DFT results

Calculations on V_O with added F near the a-HfO2/a-InGa3Zn2O8 interface (distance from interface 1 into the amorphous HfO2: 2.0 Å) with HSE (remark: one site in one model; shallow levels aren't counted) yield a stable charge state across the a-InGa3Zn2O8 band gap of 1 e.
With HISS, we obtain for near-interfacial H_i defect in an a-Al2O3/a-InGa3Zn2O8 stack (3.0 Å inside a-InGa3Zn2O8 from interface 2, coordinated by 1 O (q = +1) or by 1 Ga and 1 In (q = -1)) (remark: one site in one model; shallow levels aren't counted; its depth differs with its charge) a stable charge state across the a-InGa3Zn2O8 band gap of 1 e.